Computed values

With r2SCAN+rVV10 on r2SCAN geometries, we obtain for the recoil ejection of Hf from the surface of HCl-dosed clean amorphous HfO2, 2.5 HCl/nm² (kick along the outward normal to Hf, 5 Hf-O and 2 Hf-Cl bonds to the surface, 1.56 Å below the highest atom, 1.19 nm² cell at 0 K) (remark: not checked against measurements; a learned potential made the glass) a frozen-atom removal energy (to take neutral Hf far away with every atom frozen) of 23.82 eV.